First-principles data

Hf2Zr2CN (space group No. 65) was studied in PBEsol, where its longitudinal speed of sound in a polycrystal equals 5.733 km/s, its transverse speed of sound in a polycrystal equals 3.238 km/s and its elastic Debye temperature equals 426.9 K.
TiOs2Ge (space group No. 225) was studied in MACE-MPA-0 (machine-learned potential), where its longitudinal speed of sound in a polycrystal equals 5.933 km/s, its transverse speed of sound in a polycrystal equals 2.887 km/s and its elastic Debye temperature equals 397.9 K.